DFT results

Within r²SCAN+rVV10, the reaction [C4H10O3P]H* + MoCl5 → [C4H10O3P]MoCl4* + HCl at a full inhibitor layer of butylphosphonic acid (bound by BuPO3H2 + OH* → PC4H10O3* + H2O; 3.3 per nm²) on amorphous HfO2 with 6.7 OH per nm² (1.19 nm² cell) (remark: not checked against measurements; an unconfirmed saddle; one patch of a glass that a learned potential made) is found to have a saddle-point energy relative to the isolated reactants of 0.28 eV and a reaction barrier from the adsorbed state of 0.86 eV.
CHCHC_ads → CHCC_ads + H_ads on aluminum-terminated Al₃Ti(110) was studied in RPBE//rev-vdW-DF2 (remark: not checked against measurements), where its Δ_rE for separately adsorbed species equals 0.27 eV.
atomic O adsorbed on amorphous SiO2 with 4.1 F per nm² (0.69/nm² coverage) was studied in r²SCAN+rVV10 (remark: distant slab atoms move, so it may depend on the cell's size; one small patch, and a learned potential made the glass; the surface is metastable, as it has a lower form; a bond of the surface opens), where its closest bonding distance of adsorbate O to surface Si equals 1.66 Å and its shortest O(ads)–O(surf) bond equals 1.46 Å.
An O atom (bonded to 1 In and 3 Zn; 3.02 Å from the defect) at interstitial H (charge -1; as H on metal; nearest metals Zn at 1.6 Å, In at 2.0 Å, Zn at 2.8 Å, Zn at 3.5 Å and Zn at 3.6 Å) in amorphous multicomponent oxide with In, Ga and Zn cations in a mole ratio of 2:1:2 was studied in HSE06 on r²SCAN geometries (remark: such values missed their lab check; a learned potential made the glass; usually not the lowest form at this charge), where its nuclear quadrupole coupling constant C_Q of ¹⁷O equals 1.32 MHz.
In-doped 3C-SiC (F-43m) with 3.7% of the C sites substituted (1.8×10²¹ cm⁻³) (neutral dopants in a periodic supercell, undoped r2SCAN lattice parameters) was studied in DFT (r2SCAN) (remark: not checked against measurements), where its average relative change in lattice parameter for an unconstrained cell equals 1.352 %, its ratio of linear lattice strain to dopant concentration, ε/N equals 7.55 Å³ and its calculated bandgap shift caused solely by the dopants' lattice strain equals 0.026 eV.
SiH3CH3 adsorbed on Si-terminated IrSi(011) (axes b < a < c) precovered with 3.2 (Cp) per nm² (1.57 nm² surface supercell) was studied in optB88-vdW//rev-vdW-DF2 (remark: the same calculation in rev-vdW-DF2 missed its lab check on clean surfaces), where its E_ad (negative = bound) equals -0.42 eV.
an extra O atom in amorphous Ta4N (in one cell, at the most stable site, with nearby atoms Ta 2.10, Ta 2.11, Ta 2.15, Ta 2.25, Ta 2.60 Å away, without zero-point energy) was studied in RPBE on rescaled r²SCAN geometries (remark: not checked against measurements; a learned potential made the glass), where its dissolution energy per atom from gaseous triplet O₂ at the most stable site equals -3.55 eV.
AlI₃* on Mo(111) was studied in detailed balance with unit sticking on RPBE//rev-vdW-DF2 (remark: the same calculation in rev-vdW-DF2 missed its lab check on binding energies), where its log10 of the rate constant for desorption in s⁻¹ at 200 °C equals -17.9, its log10 of the rate constant for desorption in s⁻¹ at 300 °C equals -11.8 and its log10 of the rate constant for desorption in s⁻¹ at 400 °C equals -7.5.